crystal & space group & functional & largest long-lived d-shell local moment in the paramagnetic state [μ_B] & largest unscreened (instantaneous) d-shell local moment [μ_B] & quasiparticle mass enhancement factor m*/m_b \\
\hline
tetragonal NiPt6Co & P4/mmm & PBEsol+DMFT & 1.688 & 1.958 & 2.528 \\